Calculated properties

Formula	Space group	Case	experimental value	Theory	Remark	Result
Ti₃Se₄(0001)	P6₃/m	3.6 Å film	-	GGA-PBE	-	mean distance to the closest neighbouring atom 2.464 angstrom; film thickness t from the outermost nuclear positions 4.495 angstrom; separation of the closest pair of atoms 2.457 angstrom
HfZr3O8	Amm2	-	-	HSE	-	theoretical largest energy gap near the Fermi level 5.772 eV; theoretical E_LUMO − E_HOMO 5.772 eV
double perovskite strontium copper tellurate	-	N substitutional on O (5-fold site), 16.7% N	-	GGA-PBEsol	-	lattice parameter a 5.755 angstrom; cell length c 7.663 angstrom; d_avg (doped site to nearest atom) 1.840 angstrom; ΔV/V (per-atom volumes) 1.403 %
1T-titanium diselenide	P3̄m1	two-dimensional (2D) nanosheet, 3 layers	-	r2SCAN+D3(BJ)	-	cleaving energy 0.43 J m-2
ordered Hf₀.₇₅Zr₀.₂₅N	Pm3̄m	Ti substitutional on Zr, 1 in 4	-	GGA-PBE	doubtful	ΔE_sub 0.10 eV
hexagonal H₂CdO₂	-	two-dimensional (2D) nanosheet, 2 layers	-	r2SCAN+D3(BJ)	-	electron affinity 1.96 eV
Ga₃CuCo(112̄0)	P3m1	4.1 Å film	-	GGA-PBE	-	DOS near EF (about ±0.2 eV) 0.659 states/eV per atom
YSc₂(112̄0)	R3̄m	8.4 Å film	-	GGA-PBEsol	-	DOS near EF (about ±0.2 eV) 2.066 states/eV per atom
cubic SrF2	Fm-3m	(111) surface, 10.2 Å film	SrF2 (Fm-3m): ionisation energy = 10.96 eV (printed as work function, Fermi energy plus half the gap)	HSE06@PBE	-	VBM depth below vacuum 9.47 eV
ScBN₂(001)	C2/m	4.9 Å film	-	PET-OMat-S (machine-learned potential)	-	surface energy per unit area 0.39 J m-2
Al₃Pt₂Nb(110)	Pmc2₁	3.7 Å film	-	r²SCAN	doubtful	DOS near EF (about ±0.2 eV) 0.329 states/eV per atom
Pb₂Ru(100)	P4₂/mnm	10.1 Å film	-	r2SCAN+SOC	-	theoretical energy band gap 0.00 eV